KRbReBr6 (F-43m, No. 216); r2SCAN (remark: not the ground state; doubtful: the cell and its end members may not have kept one structure); mixing energy relative to Rb2ReBr6 and K2ReBr6 in the Fm-3m structure: 0.516 meV/atom